First-principles data

Task: estimate the DFT (r2SCAN) result for 4H-SiC (P63mc) doped with beryllium to 1.3×10²¹ cm⁻³ (2.78% of the silicon sites) (periodic array of neutral dopants, site beside 4 C (hexagonal), at the undoped r2SCAN lattice, a competing form, moved to the site beside 4 C (quasi-cubic), site symmetry 3m) (remark: not checked against measurements).
Answer: energy relative to the preferred form with site symmetry 3m 0.05 eV, mean nearest-neighbor distance of Be 1.913 Å, shortest nearest-neighbor distance of Be 1.812 Å, longest nearest-neighbor distance of Be 1.947 Å and displacement of Be from the lattice site 0.08 Å